DFT results

Q: What does HSE06 give for Ho2GeBr2 (R-3m) (remark: with a gap too narrow to bar tunnelling)?
A: The drain-induced barrier lowering of the n-type transistor is 96 mV/V and the subthreshold swing of the n-type transistor is 76 mV per decade.

Task: estimate the HSE06 result for mercury(II) hydroxide fluoride (Hg(OH)F) (P212121).
Answer: drain-induced barrier lowering of the n-type transistor 44 mV/V, mobility of electrons along the channel 28.8 cm²/(V s), rate at which polar phonons scatter the channel's electrons 151.1 per ps and subthreshold swing of the n-type transistor 69 mV per decade

Task: estimate the HSE06 result for ScAs3S6 (R-3).
Answer: drain-induced barrier lowering of the n-type transistor 112 mV/V, mobility of electrons along the channel 15.9 cm²/(V s), rate at which polar phonons scatter the channel's electrons 165.9 per ps and subthreshold swing of the n-type transistor 77 mV per decade

Task: estimate the HSE06 result for bismuth(III) selenide (Bi2Se3) (R-3m) (remark: with a gap too narrow to bar tunnelling).
Answer: drain-induced barrier lowering of the n-type transistor 166 mV/V and subthreshold swing of the n-type transistor 85 mV per decade